DFT results

Mg3CuS2Te2 (C2) | r2SCAN meta-GGA (remark: doubtful: it includes the strain energy of another functional's geometry) | heat of formation: -0.95 eV atom⁻¹
RbNaTlBi, (11-20) film, about 11 Å thick (on the ordered crystal's own axes), with In for the outermost Na | HSE12s | computed bandgap energy: 0.60 eV